Q: What does r2SCAN meta-GGA give for CuH4P2O6 (P21/c)?
A: The elastic constant (C46) is -5.2 GPa.

Q: What does r2SCAN+rVV10 give for RhSrSb₂ (#63)?
A: The elastic constant (C44) is 26.5 GPa, the elastic constant (C55) is 21.8 GPa and the elastic constant (C66) is 21.9 GPa.

Task: estimate the r2SCAN+U result for VAs₂O₇ (#4).
Answer: elastic constant (C44) 51.7 GPa, elastic constant (C55) 32.5 GPa, elastic constant (C66) 42.5 GPa, elastic constant (C15) -26.7 GPa, elastic constant (C25) -24.9 GPa and elastic constant (C35) -23.3 GPa

Q: What does r2SCAN+U give for SnCrNi₂O₆ (#146)?
A: The elastic constant (C11) is 331 GPa, the elastic constant (C12) is 160 GPa, the elastic constant (C13) is 144 GPa, the elastic constant (C33) is 302 GPa, the elastic constant (C44) is 100 GPa and the elastic constant (C14) is -5.1 GPa.

Q: What does r2SCAN+rVV10 give for La6Ge2SbSe3 (C2/m)?
A: The elastic constant (C46) is -8.9 GPa.

Q: What does r2SCAN meta-GGA give for Ni₅Fe (#12)?
A: The elastic constant (C46) is 17.7 GPa.

Task: estimate the r2SCAN meta-GGA result for CuSe₂O₄As₂F₁₂ (#5).
Answer: elastic constant (C11) 27.6 GPa, elastic constant (C12) 10.3 GPa, elastic constant (C13) 20.8 GPa, elastic constant (C22) 24.9 GPa, elastic constant (C23) 12.0 GPa and elastic constant (C33) 29.5 GPa

Task: estimate the r2SCAN meta-GGA result for RuMnAs₂ (#31).
Answer: elastic constant (C44) 104 GPa, elastic constant (C55) 49.0 GPa and elastic constant (C66) 91.4 GPa